DFT-PBEsol gives tetragonal Nb3Ta2 in I4/mmm, no. 139 (at the lattice parameters of Ta2Mo3) a second-order elastic constant C33 of 361.3 GPa, a second-order elastic constant C44 of 46.33 GPa, a Poisson's ratio (Hill) of 0.402, an isotropic aggregate V_P of 5.024 km s⁻¹, a transverse acoustic velocity v_T in polycrystalline form of 2.030 km s⁻¹ and a Θ_D (elastic) of 271.0 K. When unstrained Nb0.6Ta0.4 (alloy, Im-3m) is measured, the Debye temperature is 260 K.
DFT-PBEsol gives tetragonal YSb2O4Cl in P4/mmm, no. 123 a second-order elastic constant C33 of 103.6 GPa, a second-order elastic constant C44 of 27.88 GPa, a Poisson's ratio (Hill) of 0.270, an isotropic aggregate V_P of 5.028 km s⁻¹, a transverse acoustic velocity v_T in polycrystalline form of 2.822 km s⁻¹ and a Θ_D (elastic) of 377.6 K.
DFT-PBEsol predicts that trigonal Sn2CaSe3 in P-3m1, no. 164 has a second-order elastic constant C33 of 82.61 GPa, a second-order elastic constant C44 of 46.43 GPa, a median optical excitation energy of 2.851 eV, a Poisson's ratio (Hill) of 0.264, an isotropic aggregate V_P of 4.201 km s⁻¹ and a transverse acoustic velocity v_T in polycrystalline form of 2.378 km s⁻¹.
DFT-PBEsol predicts that trigonal Ti2N2Se in P-3m1, no. 164 has a second-order elastic constant C33 of 249.2 GPa, a second-order elastic constant C44 of 84.19 GPa, a Poisson's ratio (Hill) of 0.309, an isotropic aggregate V_P of 6.964 km s⁻¹, a transverse acoustic velocity v_T in polycrystalline form of 3.662 km s⁻¹ and a Θ_D (elastic) of 524.4 K.
DFT-PBEsol predicts that tetragonal Ga4RhLaSi2 in P4/mmm, no. 123 has a second-order elastic constant C33 of 152.0 GPa, a second-order elastic constant C44 of 54.77 GPa, a Poisson's ratio (Hill) of 0.334, an isotropic aggregate V_P of 4.790 km s⁻¹, a transverse acoustic velocity v_T in polycrystalline form of 2.391 km s⁻¹ and a Θ_D (elastic) of 305.1 K.
DFT-PBEsol predicts that tetragonal ZnCu2Sr2O2Se2 in I4/mmm, no. 139 has a second-order elastic constant C33 of 98.50 GPa, a second-order elastic constant C44 of 33.00 GPa, a Poisson's ratio (Hill) of 0.289, an isotropic aggregate V_P of 4.660 km s⁻¹, a transverse acoustic velocity v_T in polycrystalline form of 2.537 km s⁻¹ and a Θ_D (elastic) of 331.6 K.
DFT (r2SCAN) gives hexagonal Zr4C2PSe in P-6m2, no. 187 a second-order elastic constant C33 of 336.4 GPa, a second-order elastic constant C44 of 137.7 GPa, a Poisson's ratio (Hill) of 0.214, an isotropic aggregate V_P of 7.152 km s⁻¹, a transverse acoustic velocity v_T in polycrystalline form of 4.312 km s⁻¹ and a Θ_D (elastic) of 561.4 K.
DFT-PBEsol gives tetragonal CuCo2Ta3 in P4/mmm, no. 123 a second-order elastic constant C33 of 302.1 GPa, a second-order elastic constant C44 of 106.0 GPa, a Poisson's ratio (Hill) of 0.371, an isotropic aggregate V_P of 4.631 km s⁻¹, a transverse acoustic velocity v_T in polycrystalline form of 2.100 km s⁻¹ and a Θ_D (elastic) of 292.8 K.
DFT (r2SCAN) gives tetragonal MoBaO4 in I41/a, no. 88 (at 16 GPa) a second-order elastic constant C33 of 133.0 GPa, a second-order elastic constant C44 of 30.11 GPa, a Poisson's ratio (Hill) of 0.424, an isotropic aggregate V_P of 5.123 km s⁻¹, a transverse acoustic velocity v_T in polycrystalline form of 1.864 km s⁻¹ and a Θ_D (elastic) of 261.1 K.
DFT-PBEsol gives V4PbC2As in P-6m2 (on the lattice of V4GaC2As) a second-order elastic constant C33 of 411.2 GPa, a second-order elastic constant C44 of 150.3 GPa, a Poisson's ratio (Hill) of 0.293, an isotropic aggregate V_P of 6.960 km s⁻¹, a transverse acoustic velocity v_T in polycrystalline form of 3.764 km s⁻¹ and a Θ_D (elastic) of 552.8 K.
rVV10 predicts that Hf4MoS8Te2 in P3m1 has a second-order elastic constant C33 of 45.20 GPa, a second-order elastic constant C44 of 10.89 GPa and a Poisson's ratio (Hill) of 0.241.
DFT-PBEsol gives Hf3S in P6322 a second-order elastic constant C33 of 175.4 GPa, a second-order elastic constant C44 of 52.45 GPa, a Poisson's ratio (Hill) of 0.346, an isotropic aggregate V_P of 4.089 km s⁻¹, a transverse acoustic velocity v_T in polycrystalline form of 1.982 km s⁻¹ and a Θ_D (elastic) of 243.7 K.
HISS gives tetragonal Al3MgBa in I-4m2, no. 119 a second-order elastic constant C33 of 95.29 GPa, a second-order elastic constant C44 of 51.73 GPa, a Poisson's ratio (Hill) of 0.181, an isotropic aggregate V_P of 5.626 km s⁻¹, a transverse acoustic velocity v_T in polycrystalline form of 3.510 km s⁻¹ and a Θ_D (elastic) of 393.9 K.
DFT (r2SCAN) gives tetragonal NiCoP in P4/nmm, no. 129 a second-order elastic constant C33 of 469.9 GPa, a second-order elastic constant C44 of 91.78 GPa, a Poisson's ratio (Hill) of 0.314, an isotropic aggregate V_P of 6.827 km s⁻¹, a transverse acoustic velocity v_T in polycrystalline form of 3.553 km s⁻¹ and a Θ_D (elastic) of 537.9 K.
DFT (r2SCAN) predicts that trigonal Cu2ThSb2 in P-3m1, no. 164 has a second-order elastic constant C33 of 129.0 GPa, a second-order elastic constant C44 of 5.90 GPa and a Poisson's ratio (Hill) of 0.375.
BEEF-vdW gives tetragonal ZnBeO2 in I-42d, no. 122 a second-order elastic constant C33 of 195.1 GPa, a second-order elastic constant C44 of 118.5 GPa, a Poisson's ratio (Hill) of 0.280, an isotropic aggregate V_P of 7.624 km s⁻¹, a transverse acoustic velocity v_T in polycrystalline form of 4.218 km s⁻¹ and a Θ_D (elastic) of 662.5 K.